Compound	Space group	Functional	Result
Cd3ZnS2Se2	Cmm2	r²SCAN+D3(BJ)	CBM effective mass 0.13 m0
Al-V-Mo compound Al2V3Mo3	Pmm2	r²SCAN	density of states N(E) averaged over approximately EF ± 0.2 eV 0.919 states/eV per atom